Computed values

(1 0 0) ordered PbSe0.6Te0.4 surface (C2/m), 12.7 Å slab; PBEsol; electron affinity: 3.92 eV
(1 1 0) AlSc2N3 surface (I4/mmm), 11.0 Å slab; r²SCANh; electron affinity: 2.34 eV
(1 0 0) Y2Si3N4O3 melilite surface, 11.5 Å slab; PBE; electron affinity: 2.91 eV
Mo3Se2S4, sheet; PBEsol; electron affinity: 4.15 eV
(1 1 0) V2MgO6 surface (C2/m), 9.8 Å slab; LDA+U; electron affinity: 4.93 eV
K2ClBr (R-3m), (10-10) surface, 6.4 Å film; LDA; electron affinity: 1.84 eV
ordered InSe0.5S0.5 (P3m1), two-dimensional (2D) nanosheet, 2 monolayers; PBE+D3(BJ); electron affinity: 4.57 eV
CsI3 (Pnma), (001) surface, 15.1 Å film; PBE; electron affinity: 4.02 eV
(1 1 0) ScNaCs2F6 surface (Fm-3m), 12.1 Å slab; rSCAN; electron affinity: 1.26 eV
(0001) Cu3InO2 surface (R-3m), 6.5 Å slab; PBE; electron affinity: 3.82 eV
(1 1 0) thortveitite-type In2Si2O7 surface, 10.4 Å slab; PW91; electron affinity: 5.00 eV
Na2HCl, (11-20) surface slab, roughly 7 Å in thickness, a {110} face of the cubic parent, outermost chlorine substituted with fluorine; PBE; electron affinity: 1.13 eV
SnGe (Pmna), (100) surface, 6.4 Å film, hydrogen-capped; PBEsol; electron affinity: 3.79 eV
(11-20) ordered In0.5Al0.5Sb surface (P3m1), 6.7 Å slab; PBEsol; electron affinity: 4.51 eV
Mg2CaSb2, (0001) surface slab, around 8 Å in thickness; r2SCAN; electron affinity: 2.27 eV
(0 1 0) Cd3SSe2 surface (Imm2), 19.1 Å slab; HSE06@PBE; electron affinity: 4.48 eV
BiNbC2 (R3m), sheet, 1 layer; vdW-DF (remark: doubtful); electron affinity: 4.87 eV
CdCl2 (R-3m), two-dimensional (2D) nanosheet, 1 ML; PBEsol+D3; electron affinity: 4.05 eV
(1 0 0) SiO2 surface (Pna2_1), 12.7 Å slab; HSE06; electron affinity: 3.99 eV [expt.: SiO2 (phase not stated): electron affinity = 0.9 eV]
(1 1 0) half-Heusler ZnLiN surface, 8.6 Å slab; HSE06@PBE; electron affinity: 3.09 eV
rutile GeO2 (P42/mnm), (100) surface, 11.1 Å film; PBEsol; electron affinity: 6.40 eV
Mg2SSe (P4/mmm), (110) surface, 10.6 Å film; r2SCAN; electron affinity: 2.67 eV
In4AlN2Sb3 (R3m), (11-20) surface, 6.2 Å film; PBE; electron affinity: 4.52 eV
Ga3Al2Sb5 (R3m), (11-20) surface, 4.4 Å film; PBE; electron affinity: 3.83 eV
(11-20) ZnCdMg2S4 surface (P3m1), 10.1 Å slab; PBE; electron affinity: 3.71 eV
InAs, (110) surface slab, roughly 9 Å in thickness, outermost As sites occupied by Sb; PBE+D3; electron affinity: 3.74 eV
InSe, sheet; PBEsol; electron affinity: 3.72 eV
(1 0 0) HfCaO2Te surface (I4mm), 7.6 Å slab; HSEsol; electron affinity: 1.68 eV
(0 0 1) NaSbO2 surface (C2/c), 4.4 Å slab; vdW-DF-cx; electron affinity: 2.21 eV
(0 0 1) TaAlO4 surface (C2/m), 12.3 Å slab; PBEsol; electron affinity: 2.99 eV
(0 1 0) HfSr2O4 surface (Pbam), 5.2 Å slab; PBE; electron affinity: 1.63 eV
(0 1 0) PdSeS surface (Pca2_1), 5.9 Å slab; rev-vdW-DF2; electron affinity: 4.54 eV